DFT results

crystal, system, theory, remark, Bader charge of that O [e]
a-In-Ga-Zn-O (In:Ga:Zn = 1:1:4) containing an O_i defect, "charge -1, with O bonded to Zn at 1.98 Å, Zn at 2.04 Å, Zn at 2.15 Å, Zn at 2.17 Å", r²SCAN, a learned potential made the glass, -1.09
interstitial O in amorphous InGaZnO4 (cooled at 270 K/ps), "charge -1, with O bonded to Zn at 1.91 Å, In at 2.15 Å", r²SCAN, a learned potential made the glass, -0.78